DFT results

SOGGA gives La2Zn5Sn3 (P-4m2) a theoretical energy band gap of 0.00 eV.
GW (G0W0 from r2SCAN) predicts that Al4Se4TeS (Pmm2) (-1.5% biaxial strain in the (100) plane) has a theoretical energy band gap of 3.81 eV.
OFR2 predicts that TaVN (P4/nmm) has a theoretical energy band gap of 0.00 eV.
HISS gives Ba2NiAl (R3m) (fixed Ba2PtAl cell) a theoretical energy band gap of 0.00 eV.
evGW0@r2SCAN gives Ca3Mg2Li2P4 (P-3m1) a theoretical energy band gap of 2.53 eV.
r²SCAN gives PdNi5Te6Se2 (R3m) (at 1.5 GPa) a theoretical energy band gap of 0.00 eV.
HSE gives MgCoGe (P4/nmm) a theoretical energy band gap of 0.00 eV.
HSE predicts that Hg3RbNa2BiAs (P3m1) has a theoretical energy band gap of 0.00 eV.
r²SCAN predicts that Sc3Fe2Au (P4/mmm) has a theoretical energy band gap of 0.00 eV.
HSE gives MgLaYO4 (Aem2) a theoretical energy band gap of 5.38 eV.
HSE gives BiVAs2 (R3m) a theoretical energy band gap of 0.00 eV.
PBEsol+D3(BJ) gives perfluoronaphthalene (C10F8) (at 1.5 GPa) a theoretical energy band gap of 2.93 eV.
WC gives Cr4SnS8 (F-43m) (parallel (FM) spin order) a theoretical energy band gap of 0.00 eV.
DD-PBE0 gives C7H3ClN2O2 (P-1) a theoretical energy band gap of 5.30 eV.
r2SCAN+SOC predicts that WMo2S2Se2Te2 (P3m1) ((0001) biaxial strain, ε = -2%) (remark: doubtful: the gap is so narrow that the bands may be crossed or inverted) has a theoretical energy band gap of 0.02 eV.
HSE12s+SOC gives TaSi2 (Cmcm) a theoretical energy band gap of 0.00 eV. When TaSi2 (P6222) is measured, the band gap is 0 eV (a metal, no gap).